(110) tetragonal AgCuAl2 surface (space group P4mm, No. 99), film thickness 9.9 Å
functional: r2SCAN meta-GGA
remark: doubtful: it includes the strain energy of another functional's geometry
γ_surf: 1.14 J/m²

ZrTi2N3 (space group P-3m1), (10-10) surface, 10.6 Å film
functional: DFT (PBEsol)
γ_surf: 2.89 J/m²

(10-10) α-tantalum hemicarbide surface, film thickness 10.7 Å
functional: DFT (PBE)
remark: doubtful: it includes the strain energy of another functional's geometry
γ_surf: 3.72 J/m²

MoAg (space group P21/m), (010) surface, 12.3 Å film
functional: MACE-MPA-0 (machine-learned potential)
γ_surf: 1.58 J/m²

(10-10) layered hexagonal aluminum nitride surface (space group P6_3/mmc, No. 194), film thickness 11.5 Å
functional: revPBE+D3
remark: doubtful: it includes the strain energy of another functional's geometry
γ_surf: 2.48 J/m²

(110) L21 Co2FeSi surface, film thickness 6.0 Å
functional: DFT (PBE)
γ_surf: 1.95 J/m²

(11-20) trigonal MoGeC2 surface (space group P3m1, No. 156), film thickness 6.4 Å
functional: r2SCAN meta-GGA
remark: doubtful: it includes the strain energy of another functional's geometry
γ_surf: 1.93 J/m²

(10-10) trigonal NbMo2 surface (space group P-3m1, No. 164), film thickness 7.9 Å
functional: WC
remark: doubtful: it includes the strain energy of another functional's geometry
γ_surf: 2.68 J/m²

(010) orthorhombic CoNiGeSi surface (space group Pmc2_1, No. 26), film thickness 11.6 Å
functional: DFT (PBEsol)
γ_surf: 2.25 J/m²

(101) tetragonal indium monotelluride surface (space group I4/mcm, No. 140), film thickness 10.8 Å
functional: r2SCAN meta-GGA
remark: doubtful: it includes the strain energy of another functional's geometry
γ_surf: 0.38 J/m²

(100) tetragonal MnFeNi2 surface (space group I-4m2, No. 119), film thickness 7.0 Å
functional: MACE-MPA-0 (machine-learned potential)
remark: not the ground state
γ_surf: 2.35 J/m²

(001) FeB-type titanium monoboride surface, film thickness 6.8 Å
functional: DFT (PBE)
remark: doubtful: it includes the strain energy of another functional's geometry
γ_surf: 3.11 J/m²

(001) rocksalt hafnium nitride surface, film thickness 11.4 Å
functional: PET-MAD-S 1.6 (machine-learned potential)
γ_surf: 1.44 J/m²

δ′-Ti2N (space group I41/amd), (110) surface, 5.8 Å film
functional: SevenNet-l3i5 (machine-learned potential)
γ_surf: 1.97 J/m²

(11-20) trigonal Al2GaP2As surface (space group P3m1, No. 156), film thickness 7.9 Å
functional: PET-OMat-S+D3(BJ) (machine-learned potential)
γ_surf: 1.02 J/m²

(110) tetragonal TiNbC2 surface (space group P4/mmm, No. 123), film thickness 4.4 Å
functional: DFT (PBE)
remark: doubtful: it includes the strain energy of another functional's geometry
γ_surf: 1.69 J/m²